Computed values

compound	symmetry	system	method	substitution energy [eV]
rhombohedral LaNiCuGa	R3m	Pt_Ni, 1 in every 8 substituted	PET-OMat-S (machine-learned potential)	-0.98